Calculated properties

Within r2SCAN+rVV10, a vacuum-separated ZrO2 (010) slab containing 6 cation layers and constructed from the monoclinic structure (space group P21/c) (1 × (O → 2 Cl) per face per cell, cell area 27 Å²) (remark: not checked against measurements; the k-mesh can miss a band edge) is found to have a two-surface average ionization energy (IE) of 7.89 eV, an E_vac − E_CBM averaged over both faces of 4.45 eV and a theoretical band-gap energy (counting any surface states) of 3.4 eV.

Within one-shot HSE06 on r2SCAN+rVV10 orbitals and geometries, a free-standing (100) film of 5 cation layers cut from polar orthorhombic (Pca21) HfO2 (polar axis c, bare) (remark: not checked against measurements; the k-mesh can miss a band edge) is found to have a two-surface average ionization energy (IE) of 8.43 eV, an E_vac − E_CBM averaged over both faces of 2.88 eV and a theoretical band-gap energy (counting any surface states) of 5.5 eV.